Simulation summary

DFT (PBE) predicts that the (110) B2 NiAl surface (Pm-3m) (16.4 Å film) has a surface energy of 1.60 J/m2.
PBEsol+D3 predicts that the (010) La3SiI5 surface (P-1) (8.7 Å film) (remark: doubtful: it includes the strain energy of another functional's geometry) has a surface energy of 0.20 J/m2.